First-principles data

- cubic perovskite RbMgF₃ in Pm-3m: r2SCAN+U ΔSCF, scaled to measurement estimated E_abs (Eu²⁺, lowest 4f→5d) 3.84 eV
- SrAlF₅ in C2/c: r2SCAN+U ΔSCF, scaled to measurement estimated E_abs (Eu²⁺, lowest 4f→5d) 3.45 eV
- Ba₂H₃(BH₄) in P3m1: r2SCAN+U ΔSCF, scaled to measurement estimated E_abs (Eu²⁺, lowest 4f→5d) 2.79 eV
- RbNaThF6 in P-3: r2SCAN+U ΔSCF, scaled to measurement estimated E_abs (Eu²⁺, lowest 4f→5d) 2.92 eV